Calculated properties

Calculations on tetragonal InAu6Mg (#139) with DFT-r2SCAN yield a volume per atom of 18.2 Å^3/atom.